## clean amorphous Al₂O₃ surface, reaction AlCl3(PMe3)* + 3 H* (on O) → Al vacancy holding 3 H + AlCl3(PMe3)(g) at a top Al atom (originally bonded to 3 O), 1.11 nm² supercell
HSE06-D3(BJ)//r2SCAN+rVV10 results
remark: not checked against measurements; a state may be metastable; one patch of a glass that a learned potential made
desorption energy of the volatile etch product: 2.47 eV

## HfF4(100) with one added HfF4 unit, reaction Hf(hfac)2* + 2 F* → HfF2(hfac)2(g) at the added Hf atom (originally bonded to 6 F), 1.52 nm² cell
rev-vdW-DF2//r2SCAN+rVV10 results
remark: not checked against measurements
desorption energy of the volatile etch product: 1.99 eV